First-principles data

nitrided SiO2 on the (0001) and (000-1) faces of 4H-SiC, C atom (bonded to 4 Si at 1.81 to 1.87 Å; 2.8 Å from the defect's centre; 1.5 Å into the 4H-SiC from the interface at the Si face (0001) of 4H-SiC) at interstitial H (charge -1; 0.7 Å into the amorphous SiO2 from the interface at the Si face (0001) of 4H-SiC) in a stack / DFT-HSE06 (remark: one small model of the interface) / IAO atomic charge of carbon in the electronic ground state -1.09 e
zinc-blende ZnS, Ti dopant on a Zn site, most favourable atomic arrangement for each defect charge / DFT-r2SCAN (remark: not checked against measurements) / principal value of the isotropic elastic dipole tensor, P, for q = +2 and E_F = E_VBM (positive = expansive) 6.6 eV
C-type scandium oxide, Sc-site vacancy next to a H interstitial, charge 0, C1 symmetry, local vibrational mode: the 2nd highest of 4, a bend or wag of H across its bond to O / DFT-r2SCAN / ¹⁶O → ¹⁸O isotope shift of the harmonic frequency for an O atom 0.98 Å from the defect H atom -1.7 cm⁻¹
•N=Si2 center near the interface of Si3N4 on Si(001), 3.0 Å into the amorphous Si3N4 from interface 1, total charge 0, reaction: N-H → bare N + H on a nearby anion / DFT-r2SCAN (remark: one path at one site in one model; only H's modes are counted; not checked against measurements) / ΔZPE of the forward barrier for H -0.126 eV / ZPE correction to E_a,fwd with D in place of H -0.089 eV / zero-point contribution to the barrier of the back reaction with hydrogen -0.144 eV / zero-point vibrational energy correction to the reverse activation barrier, deuterium isotope -0.102 eV / zero-point energy correction to the reaction energy, with hydrogen 0.018 eV / ΔE_ZPE (reaction, D) 0.013 eV
a-InGaZnO (In:Ga:Zn = 5:1:6), O atom (bonded to 3 In and 1 Zn; 2.47 Å from the defect) at two interstitial H from a split H2 (charge 0; as one H on metal and a hydroxyl; the metals nearest to either H are Zn at 1.7 Å, Zn at 1.8 Å, In at 2.7 Å, Zn at 2.7 Å and Zn at 2.7 Å) / DFT-r2SCAN (remark: not checked against measurements; a learned potential made the glass; with the core hole its sign may differ) / initial-state O 1s core-level shift (CLS) from the mean O binding energy in the defect-free film 0.15 eV / initial-state O 1s core-level binding energy shift relative to the same atom in the defect-free structure -0.09 eV
fluorinated monoclinic ZrO2(-111), with 18.0 F per nm², reaction Zr(N2H4)* + N2H4(g) → Zr(N2H4)2* at a top Zr atom (originally bonded to 6 F; already out on the surface, 6.4 Å from its lattice site), in a rebuilt form of the surface, 1.33 nm² cell / HSE06-D3(BJ)//r2SCAN+rVV10 (remark: not checked against measurements; a state may be metastable; includes a rearrangement of the surface; the surface has many rebuilt forms, and lower ones may exist; the surface is metastable, as it has a lower form) / ΔE of ligand uptake -1.92 eV
Al2O3/SiO2 on Si(001), Si dangling bond (backed by two Si and one O) (charge +1; 1.0 Å into the Si from the Si/SiO2 interface at the channel's upper face; nearest its centre are Si at 0.0 Å, O at 1.6 Å and Si at 2.3 Å) in a stack / PBEsol on HSE06 geometries (remark: atoms' shifts narrowly missed their lab check; one small model of the interface) / initial-state Si 2p BE with the defect minus that without it, for one atom 3.7 Å from the defect center 0.36 eV / defect-induced initial-state Si 2p binding-energy shift averaged over 2 atoms 3.8 Å from the defect center 0.36 eV / initial-state O 1s BE with the defect minus that without it, for one atom 3.8 Å from the defect center 0.22 eV / initial-state Si 2p BE with the defect minus that without it, for one atom 3.9 Å from the defect center 0.43 eV / initial-state O 1s BE with the defect minus that without it, for one atom 3.9 Å from the defect center 0.34 eV / defect-induced ΔE_B(Si 2p) (initial state, averaged over 2 atoms 4.0 Å from the defect center, lower of 2 distinct values there) 0.35 eV
TiSi (Pnma), In on Si's site, rich limits set by the pure elements or spontaneous vacancies, ignoring other compounds / DFT-r2SCAN (remark: not checked against measurements) / In impurity formation energy in the Ti-rich limit, referenced to bulk In 0.67 eV / In impurity formation energy in the Si-rich limit, referenced to bulk In 2.28 eV
cubic strontium titanate (No. 221), Ar interstitial / DFT-HSE06 (remark: the carriers may be the host's own; a lower state may be missing; the guest may have taken a host atom's site; the host's gap is unsure; this method missed its lab check) / (0/2+) transition level above the valence band 1.97 eV / (0/2+) transition level below the conduction band 1.36 eV
SnSSe-on-ZrS2 bilayer, with the SnSSe layer ordered Se-Sn-S upward, going from AbC AbC to AbC BcA stacking by sliding, site order bottom to top, uppercase = anion, coherently strained layers / r2SCAN+rVV10 (remark: not checked against measurements) / E_bind in the AbC AbC stacking 16.50 meV/Å² / interlayer slip barrier from AbC AbC stacking 19.34 meV per unit cell / area-normalized sliding barrier from AbC AbC stacking 1.626 meV/Å² / sliding barrier out of AbC BcA stacking 6.73 meV per unit cell / theoretical interlayer shear strength, sliding out of AbC AbC stacking 330 MPa
Zr(C2H4)Br3* on Al-terminated D0₂₃ (tI16) ZrAl3(110) / rev-vdW-DF2 / q_Bader(ads) -2.00 e / adsorbate-induced work function change, one adsorbate per 1.47 nm² 0.05 eV / highest adsorbate normal-mode frequency (harmonic approximation) 2972 cm⁻¹
amorphous SiO2 with 4.1 OH groups/nm², surface O atom (bonded to H and Si, and to Mo of the adsorbate; donating an H bond to O; 0.1 Å below the adsorbate-free surface's top heavy atom) beside intact adsorbed MoCl5, surface concentration Γ = 0.69 nm⁻² / r2SCAN ΔSCF on r2SCAN+rVV10 geometries (remark: its lab check passed, but had no case like this; one small patch, and a learned potential made the glass; the surface is metastable, as it has a lower form) / binding energy E_b of the oxygen 1s level with respect to the vacuum level of the surface without adsorbates (calibrated to one measured line) 538.78 eV / O 1s binding energy shift relative to the substrate peak 0.57 eV / O 1s initial-state shift vs. the substrate line 0.79 eV / relaxation contribution to the O 1s chemical shift with respect to the substrate peak -0.22 eV
4H-silicon carbide (No. 186), Sc dopant on a Si site next to an O interstitial, 4H polytype, charge -3, on the Si site with 4 C at 1.88 to 1.89 Å, atom: Sc with 1 O at 1.98 Å and 4 C at 2.15 to 2.23 Å, part of the defect / r2SCAN ΔSCF (remark: such values missed their lab check, which had only other elements) / Sc 2p core-level binding energy shift relative to substitutional Sc on the Si site in charge state -1 -0.90 eV / Sc 2p BE shift due to initial-state effects, relative to the Sc-on-Si defect at q = -1 -0.89 eV / final-state contribution to the Sc 2p core-level shift relative to Sc on the Si site in charge state -1 -0.01 eV
bare Cu(111), reaction C5H5* + H* → CpH (ligand's removal by adsorbed hydrogen; following CpH → C5H5* + H*), 0.88 nm² cell / transition-state theory on rev-vdW-DF2//r2SCAN+rVV10 (remark: not checked against measurements) / log10[k(100 °C)/s⁻¹] -0.8 / log10[k(200 °C)/s⁻¹] 2.1 / log10[k(300 °C)/s⁻¹] 4.0 / log10[k(400 °C)/s⁻¹] 5.3
gaseous La(OH)(OiPr)2⁺, doublet, cation of: hydroxodiisopropoxolanthanum / ωB97X-D3(BJ) / Hirshfeld partial charge on lanthanum 1.13 e / sum of Hirshfeld atomic charges over the OH ligand -0.28 e / least positive Hirshfeld charge on one isopropoxo ligand -0.20 e / most positive Hirshfeld charge on one isopropoxo ligand 0.34 e / Hirshfeld N_α − N_β for the La atom 0.01 / sum of Hirshfeld spin populations on O and H of the hydroxo ligand 0.00
GaN(0001), with three F for every four top Ga atoms, top Ga atom (originally bonded to 3 N and 3 F) carrying 3 Me2amd (the surface has 3 F fewer; Me2amd = N,N'-dimethylacetamidinate), 1.40 nm² cell / r2SCAN+rVV10 (remark: a state may be metastable; the polar slab has an unscreened field) / net Bader charge on the Ga atom 1.87 e / overall QTAIM (Bader) charge of the ligands -1.44 e / Δz(Ga), outward positive 3.41 Å / minimum Ga-surface bond length 1.93 Å / no. of Ga-surface bonds left 1
ZrCl4 adsorbed on GaAs(100)-(2×2), ending in As dimers with one H each, coverage 0.78 per nm², intact / r2SCAN+rVV10 (remark: not checked against measurements) / adsorption energy E_ads (negative = exothermic) -0.93 eV
van der Waals bilayer of MoSSe in AbA BcB registry with the S sides of its two S-Mo-Se layers facing each other, +2% equibiaxial strain, bottom-up stacking notation, uppercase anions / rev-vdW-DF2 (remark: not checked against measurements) / vacuum-aligned VBM (upper-side vacuum) -4.797 eV / conduction band edge with respect to the vacuum level above the slab -4.235 eV
Sn-substituted Pca2₁ HfO2, 6.25% of cation sites, ε = 0% (biaxial), (111) film, Hf30Sn2O64 SQS supercell, uniform P reversal along the tetragonal-mediated path / DFT (LDA) (remark: the same calculation in r2SCAN+rVV10 missed its lab check; real films switch at far lower fields) / theoretical intrinsic coercivity from the steepest slope of the polarization-reversal path, forward 20.3 MV/cm / intrinsic E_c from the steepest slope of the path (backward) 19.7 MV/cm
bulk GaSb (F-43m) in which 1.56% of the gallium sites are occupied by magnesium (impurity density 2.7×10²⁰ cm⁻³), periodic doping, neutral charge state, lattice vectors held at pristine r2SCAN+rVV10 values, SOC off / LAK on r2SCAN geometries (remark: not checked against measurements) / Fermi level position below the valence band maximum 0.159 eV / depth of the Fermi level below the CBM 0.917 eV
germanium telluride (No. 160), polar rhombohedral phase, tension in the [2-1-10] direction, other stresses zero / DFT-r2SCAN (remark: past the first instability in r2SCAN) / ΔV/V_0 at 5% tensile strain 2.1 % / ΔV/V_0 at 7.5% tensile strain 3.5 % / ΔV/V_0 at 10% tensile strain 5.0 % / ΔV/V_0 at 12.5% tensile strain 6.5 % / ΔV/V_0 at 15% tensile strain 8.0 % / ΔV/V_0 at 17.5% tensile strain 9.4 %
bixbyite yttrium oxide, vanadium interstitial, lowest-energy structure on the migration pathway / DFT-HSE06 (remark: not checked against measurements) / relaxation volume at charge +2, Fermi level at the top of the valence band 7.7 Å3 / relaxation volume in charge state +2 with the Fermi level at the conduction band minimum 17.0 Å3
Ga vacancy decorated with H near the interface of an Al2O3 overlayer on GaN(0001), interface 1 (Al2O3 on Ga-polar GaN(0001)), 0.8 Å into the GaN / TASK (remark: one site in one model; a metastable level in HSE06; includes a wider rearrangement of the stack; the same calculation in HSE06 missed its lab check) / E(+2/+1) − E_V, with E_V of GaN 2.22 eV
a-InGaZnO (In:Ga:Zn = 3:2:1), O atom (of a hydroxyl; neighbours In at 2.12 Å (which has 6 O), In at 2.26 Å (6 O); H at 0.976 Å; 0.98 Å from the defect) at interstitial H (charge +1; as a hydroxyl; nearest metals Ga at 2.5 Å, In at 2.6 Å, In at 2.7 Å, In at 2.8 Å and In at 2.8 Å) / HSE06 on r2SCAN geometries (remark: such values missed their lab check; a learned potential made the glass) / ¹⁷O quadrupolar coupling constant C_Q -5.74 MHz / EFG tensor asymmetry 0.37
gaseous SeO3, name: selenium trioxide / binary-encounter-Bethe (BEB) theory on G0W0 levels//ωB97X-D3(BJ) (remark: not checked against measurements) / total electron-impact ionization cross section at 200 eV 6.31 Å² / total electron-impact ionization cross section at 500 eV 3.95 Å² / total electron-impact ionization cross section at 1000 eV 2.45 Å²
Be/Sb co-substituted anatase TiO2 with 1 Be and 2 Sb on the Ti sublattice per 16 f.u., energetically preferred among sampled configurations, mechanically free, P1 structure / DFT-PBEsol (remark: not checked against measurements) / ω_min of the optical phonons at Γ (48-atom cell, nonanalytic term excluded) 62 cm⁻¹ / highest optical phonon frequency at q = 0 (48-atom cell, no non-analytical correction) 956 cm⁻¹
gaseous IrOCl2, name: dichlorooxoiridium / binary-encounter-Bethe (BEB) theory on G0W0 levels//ωB97X-D3(BJ) (remark: not checked against measurements) / k_ion (Maxwellian electrons, k_BT = 2 eV) 2.9e-16 m³/s / k_ion (Maxwellian electrons, k_BT = 3 eV) 2.5e-15 m³/s / k_ion (Maxwellian electrons, k_BT = 5 eV) 1.7e-14 m³/s / k_ion (Maxwellian electrons, k_BT = 10 eV) 9.3e-14 m³/s
β-gallium oxide (No. 12), S dopant on an O site next to a Ga-site vacancy, with the Ga site 4-coordinated by O (⟨d⟩ = 1.84 Å) and the O site 3-coordinated by Ga (⟨d⟩ = 1.87 Å), net spin moment 1 μ_B at q = 0, 0 μ_B at q = -1 / DFT-r2SCAN (remark: the same atoms are lower as another defect; this method missed its lab check) / (1−/0) acceptor level above the valence band 2.15 eV / (1−/0) acceptor level below the conduction band 0.87 eV
(NH2 + H)/AlN(10-10) (one Al-NH2 bond per top Al, one N-H bond per top N), N atom (bonded to 2 C and Hf; accepting an H bond from N; one of 3 alike) of intact adsorbed Hf(NMe2)4, surface concentration Γ = 1.08 nm⁻² / PBEsol ΔSCF on r2SCAN+rVV10 geometries (remark: not checked against measurements) / N 1s XPS peak shift in binding energy, with N bonded to 2 C and one Hf in vapor-phase Hf(NMe2)4 set to zero -1.48 eV
a-InGaZnO (In:Ga:Zn = 2:1:1), Zn atom (bonded to 6 O; 3.62 Å from the defect) at an O vacancy holding one H (charge -1; as H on metal; the missing O was bonded to 1 In and 2 Ga; nearest metals Ga at 1.9 Å, Ga at 2.0 Å, In at 2.3 Å, In at 3.0 Å and Zn at 3.5 Å) / HSE06 on r2SCAN geometries (remark: such values missed their lab check; a learned potential made the glass; it may ionize in a larger cell; metals trap two of the electrons, and in HSE06 such forms are almost never as stable as charge +1) / C_Q(⁶⁷Zn) 9.0 MHz
the reaction Ru(chd)(CO)3* → Ru(cyclo[CH2CHCHCHCHCH])(CO)3* + H* on Al-terminated RuAl(100) precovered with 1.9 CH3CH(CH2)CH3 per nm², 1.61 nm² cell, chd: 1,3-cyclohexadiene / RPBE//rev-vdW-DF2 (remark: it binds differently on the clean surface) / coverage-induced shift of the transition-state energy from its clean-surface value, both relative to the gas phase 0.81 eV
ruthenium monosilicide (No. 221), vacancy-assisted Mn migration, substitutional on the Ru site, paired with a Ru vacancy, chemical potentials limited by the elemental phases or spontaneous vacancy formation, competing compounds neglected / DFT-r2SCAN (remark: this method missed its lab check; an upper bound; sensitive to the numerical settings; diffusion in real samples may be far faster) / Ru-rich activation energy for diffusion via equilibrium vacancies 4.91 eV / Si-rich activation energy for diffusion via equilibrium vacancies 4.64 eV